Simulation summary

r²SCAN+rVV10 predicts that the reaction Ni* + 2 HCl(g) + 2 NH3(g) → Ni vacancy holding 2 H + NiCl2(NH3)2(g) at a top Ni atom (originally bonded to 5 O) on pristine NiO(100) surface (1.38 nm² cell) (remark: not checked against measurements; another spin state is close in energy) has an overall reaction energy per atom removed of -1.80 eV. r²SCAN+rVV10 gives the etch reaction ZrF4(s) + 2 PEt3(g) → ZrF4(PEt3)2(g) of bulk ZrF4 (C2/c) an overall reaction energy per atom removed of 0.73 eV. RPBE//r²SCAN+rVV10 predicts that the reaction Cu* + 2 Cl* + 2 NH3(g) → Cu vacancy + Cu(NH2)2(g) + 2 HCl(g) at a top Cu atom (originally bonded to 4 Cl) on CuCl2(001) (1.67 nm² cell) (remark: r2SCAN+rVV10 missed its lab check on which materials etch; a lower magnetic state may exist; its electronic state is in doubt) has an overall reaction energy per atom removed of 2.67 eV. RPBE//r²SCAN+rVV10 gives the reaction Sn* + 4 F* + 4 iPrOH(g) → Sn vacancy + Sn(OiPr)4(g) + 4 HF(g) at a top Sn atom (originally bonded to 5 O and 1 F) on fluorinated rutile SnO2(110) (9.3 F/nm²) (1.29 nm² cell) (remark: r2SCAN+rVV10 missed its lab check on which materials etch; sensitive to the slab's thickness) an overall reaction energy per atom removed of 4.26 eV. ωB97M-V//r²SCAN+rVV10 gives the reaction Sn* + 4 F* + 4 CH3OH(g) → Sn vacancy + Sn(OCH3)4(g) + 4 HF(g) at a top Sn atom (originally bonded to 6 F) on SnF4(001) surface (1.65 nm² cell) (remark: r2SCAN+rVV10 missed its lab check on which materials etch) an overall reaction energy per atom removed of 5.48 eV. r²SCAN+rVV10 gives the reaction Ni* + 2 HCl(g) + 2 NH3(g) → NiCl2(NH3)2(g) + H2(g) at the added Ni atom (originally bonded to 3 Ni) on Ni(111) with a single adatom (1.30 nm² cell) (remark: not checked against measurements; another spin state is close in energy) an overall reaction energy per atom removed of -2.70 eV. rev-vdW-DF2//r²SCAN+rVV10 gives the reaction Zn* + 2 F* + HCl(g) → Zn vacancy + ZnFCl(g) + HF(g) at a top Zn atom (originally bonded to 5 F) on ZnF2(101) (1.32 nm² cell) (remark: r2SCAN+rVV10 missed its lab check on which materials etch) an overall reaction energy per atom removed of 2.38 eV. ωB97M-V//r²SCAN+rVV10 gives the reaction Al* + 3 F* + 3 SiI4(g) → Al vacancy + AlI3(g) + 3 SiFI3(g) at a top Al atom (originally bonded to 6 F) on six-coordinate site of α-AlF3(01-12) (1.92 nm² cell) (remark: r2SCAN+rVV10 missed its lab check on which materials etch) an overall reaction energy per atom removed of 4.77 eV.